Calculated properties

formula & symmetry & system & functional & remark & theoretical tensile strength, taken at the first true-stress peak [GPa] & engineering strain at the peak of the tensile stress–strain curve [%] & change in ideal tensile strength relative to the pure host [%] \\
\hline
Cu & Fm-3m & ordered alloy with Ca on 1 of 16 Cu sites, neutral Cu15Ca cell of symmetry Im-3m, in tension along [110], other stresses relaxed & RPBE & not checked against measurements; earlier instabilities weren't tested & 2.50 & 6.2 & -43.6 \\